Calculated properties

Calculations on decohesion between adjacent (0001) planes in hexagonal SiC [P6_3mc, hexagonal] (6H polytype, cut between atomic planes 1.89 Å apart, with Si outermost on one side and C on the other) with PBEsol on rescaled r2SCAN geometries (remark: not checked against measurements) yield a peak traction (in rigid separation, estimated at r2SCAN's peak opening) of 55.7 GPa.

With DFT (r2SCAN), we obtain for cleavage on the (111) plane of PbSe [Fm-3m] (cut between atomic planes 1.78 Å apart, with Se outermost on one side and Pb on the other) (remark: not checked against measurements) a peak traction (in rigid separation) of 13.4 GPa and an opening at the peak traction of 0.96 Å.